Calculated properties

Calculations on Ca3Br2F4 (I4/mmm) with HSE06 hybrid DFT yield a volume of 19 Å³ per atom. With DFT (PBE), we obtain for NaIr3O4 (Pm-3n) a volume of 12 Å³ per atom.